Q: What does rev-vdW-DF2 give for HCOOH on Cl/Rh(211) at an Cl precoverage of 5.6 atoms/nm² (surface cell area 1.07 nm²)?
A: The nearest surface Rh distance from adsorbate O is 2.14 angstrom, the longest oxygen-carbon bond length in the adsorbate is 1.30 angstrom, the length of the C–H bond in the adsorbed state is 1.10 angstrom and the length of the O–H bond in the adsorbed state is 1.01 angstrom.